Simulation summary

Task: estimate the GGA-PBEsol result for PtZn2Al (Pmmn).
Answer: intrinsic resistivity at 300 K 11.7 micro-ohm cm

Task: estimate the r²SCAN result for Hf1 P1 Si1 Zr1 (R3m) (on the lattice of HfZrAsP) (remark: doubtful).
Answer: intrinsic resistivity at 300 K 131.9 micro-ohm cm

Q: What does r²SCAN give for IrPd2NiGe2 (P-4m2)?
A: The intrinsic resistivity at 300 K is 20.6 micro-ohm cm.

Task: estimate the GGA-PBEsol result for the Zr-Cu-Ag compound ZrCuAg (P4/nmm).
Answer: intrinsic resistivity at 300 K 24.9 micro-ohm cm

Task: estimate the GGA-PBEsol result for BaMgCu2 (R3m).
Answer: intrinsic resistivity at 300 K 24.1 micro-ohm cm

Q: What does GGA-PBEsol give for ZrPdAg (P4/nmm)?
A: The intrinsic resistivity at 300 K is 23.1 micro-ohm cm.

Task: estimate the GGA-PBEsol result for the strontium calcium iridium silicide SrCaIr2Si2 (P4mm).
Answer: intrinsic resistivity at 300 K 33.3 micro-ohm cm

Task: estimate the GGA-PBEsol result for the Mg-Y-In-Cu compound MgYInCu (F-43m) (on the lattice of MgYAgCu).
Answer: intrinsic resistivity at 300 K 15.2 micro-ohm cm

Task: estimate the GGA-PBEsol result for Ti4O (Pm-3m) (on the lattice of Zr4O).
Answer: intrinsic resistivity at 300 K 93.7 micro-ohm cm

Q: What does GGA-PBEsol give for the yttrium lanthanum silicide YLaSi2 (Pmc21)?
A: The intrinsic resistivity at 300 K is 43.1 micro-ohm cm.

Task: estimate the r²SCAN result for L1₁-ordered PtCu.
Answer: intrinsic resistivity at 300 K 3.3 micro-ohm cm

Task: estimate the GGA-PBEsol result for the Zr-Au-In compound ZrAuIn (P63mc).
Answer: intrinsic resistivity at 300 K 42.4 micro-ohm cm

Task: estimate the GGA-PBEsol result for the Nb-Ir-Zn compound NbIrZn (Cmcm) (remark: doubtful).
Answer: intrinsic resistivity at 300 K 43.3 micro-ohm cm

Task: estimate the GGA-PBEsol result for the Sc-Ru-Ir compound Sc3Ru2Ir (P4/mmm) (on the lattice of Sc3Ru2Ni).
Answer: intrinsic resistivity at 300 K 5.6 micro-ohm cm

Task: estimate the r²SCAN result for the Pt-Pd compound Pt3Pd (Pm-3m) (remark: doubtful).
Answer: intrinsic resistivity at 300 K 10.8 micro-ohm cm

Q: What does r²SCAN give for hexagonal close-packed aluminum?
A: The intrinsic resistivity at 300 K is 2.5 micro-ohm cm.
In experiments on Al (Fm-3m), the resistivity is 2.65 μΩ cm (bulk metal).

Task: estimate the GGA-PBEsol result for the Sr-Ag-Sn compound SrAgSn (Imm2).
Answer: intrinsic resistivity at 300 K 43.5 micro-ohm cm

Q: What does r²SCAN give for ordered Mg0.6Zn0.4 (P-3m1)?
A: The intrinsic resistivity at 300 K is 8.7 micro-ohm cm.

Task: estimate the r²SCAN result for the Mo-Ir-Ni compound Mo2IrNi (Cmmm).
Answer: intrinsic resistivity at 300 K 18.4 micro-ohm cm

Q: What does r²SCAN give for the Ca-Mg-Al compound CaMgAl (P-62m)?
A: The intrinsic resistivity at 300 K is 27.4 micro-ohm cm.

Task: estimate the r²SCAN result for the Ta-Rh compound TaRh (P21/m).
Answer: intrinsic resistivity at 300 K 23.6 micro-ohm cm

Task: estimate the GGA-PBEsol result for ScIrSn (F-43m).
Answer: intrinsic resistivity at 300 K 60.7 micro-ohm cm

Task: estimate the r²SCAN result for the vanadium tungsten silicide V6WSi (Pm-3) (remark: doubtful).
Answer: intrinsic resistivity at 300 K 99.1 micro-ohm cm

Task: estimate the GGA-PBEsol result for the Ta-W-Nb compound Ta2W2Nb (I4mm).
Answer: intrinsic resistivity at 300 K 8.7 micro-ohm cm

Q: What does GGA-PBEsol give for the Nb-Mo compound NbMo (Cmm2)?
A: The intrinsic resistivity at 300 K is 6.4 micro-ohm cm.

Task: estimate the r²SCAN result for the Ca-Au compound CaAu5 (F-43m).
Answer: intrinsic resistivity at 300 K 30.4 micro-ohm cm

Task: estimate the r²SCAN result for the magnesium ruthenium germanide MgRu2Ge2 (I4/mmm).
Answer: intrinsic resistivity at 300 K 26.4 micro-ohm cm

Task: estimate the GGA-PBEsol result for HfNbWC2 (R3m).
Answer: intrinsic resistivity at 300 K 20.3 micro-ohm cm

Q: What does GGA-PBEsol give for the Ag-Sc-Zr compound AgSc4Zr (P4/mmm) (on the lattice of MgSc4Zr)?
A: The intrinsic resistivity at 300 K is 90.6 micro-ohm cm.

Q: What does r²SCAN give for Nb2CSb (R-3m)?
A: The intrinsic resistivity at 300 K is 46.8 micro-ohm cm.

Task: estimate the GGA-PBEsol result for ZrGaSe (P4/nmm).
Answer: intrinsic resistivity at 300 K 28.0 micro-ohm cm

Task: estimate the GGA-PBEsol result for the Ru-Ni-Cu compound RuNiCu4 (P4/mmm).
Answer: intrinsic resistivity at 300 K 11.6 micro-ohm cm